When Sn5Ge4Si [Cm] is calculated with PBEsol, the mean density of states in a window of roughly ±0.4 eV centred on E_F is 0.097 states/eV per atom. When Te substituting for P (4-fold site) in Sr2Pd4P3 [I-4m2] (1 in 15) is calculated with PBEsol, the mean density of states in a window of roughly ±0.4 eV centred on E_F is 0.411 states/eV per atom. When Ge_{Al} (next to 6 Al, 3 Co, 4 Rh and 1 Ru) in RuRh2Co2Al5 [Cm, no. 8] (1 in 15) is calculated with r2SCAN, the mean density of states in a window of roughly ±0.4 eV centred on E_F is 0.247 states/eV per atom. When neutral V_{In} (5-fold site) in RbIn4 [I4/mmm, no. 139] (25-atom cell) is calculated with r²SCAN+SOC, the mean density of states in a window of roughly ±0.4 eV centred on E_F is 0.394 states/eV per atom. We ran PBEsol on neutral Ni_{Si} in BeNi2Si [P4/mmm, no. 123] (32-atom cell) and found that its mean density of states in a window of roughly ±0.4 eV centred on E_F is 0.492 states/eV per atom. We ran HSE06 on Ge_{Ga} (4-fold site) in Ba2Au4AgGa3 [P-4m2, no. 115] (1 in 12) and found that its mean density of states in a window of roughly ±0.4 eV centred on E_F is 0.414 states/eV per atom. We ran TPSS on Ca2PdPt5Al4 [Cmmm, no. 65] (remark: doubtful) and found that its mean density of states in a window of roughly ±0.4 eV centred on E_F is 0.267 states/eV per atom. When Sc8Te3S5Se2 [P1] is calculated with r²SCAN-L, the mean density of states in a window of roughly ±0.4 eV centred on E_F is 0.504 states/eV per atom. When Zr2Ti2GeSi [P4mm, no. 99] is calculated with LAK, the mean density of states in a window of roughly ±0.4 eV centred on E_F is 0.751 states/eV per atom. We ran HSEsol on La_{Mo} in A15 Mo3Sn [Pm-3n, no. 223] (8.33% La) and found that its mean density of states in a window of roughly ±0.4 eV centred on E_F is 0.431 states/eV per atom. When La6SiP2S3 [C2/m, no. 12] is calculated with PBEsol (remark: doubtful: it relaxed to a cell whose proportions differ from the given one's by over 8%), the mean density of states in a window of roughly ±0.4 eV centred on E_F is 0.353 states/eV per atom. We ran HSE06 on Zn_{Al} in NiCuAl2 [Fm-3m, no. 225] (1 in 16) and found that its mean density of states in a window of roughly ±0.4 eV centred on E_F is 0.193 states/eV per atom.